Calculated properties

Compound & Case & Theory & Total net Bader charge summed over the adsorbate atoms [e] & Work function change upon adsorption, ΔΦ [eV] & Wavenumber of the stiffest harmonic adsorbate mode [1/cm] \\
\hline
CH$_{2}$ adsorbed on the (0001) surface of ruthenium precovered with 1.3 dmpd per nm² & 1.59 nm² cell, dmpd: 2,4-dimethylpentadienyl & rev-vdW-DF2 & -0.49 & -0.08 & 2940 \\
Rh(acac)(cod) adsorbed on Rh(211) precovered with 7.9 NH per nm² & 1.78 nm² cell, acac: acetylacetonate, cod: 1,5-cyclooctadiene & rev-vdW-DF2 & -0.05 & -0.09 & 3072 \\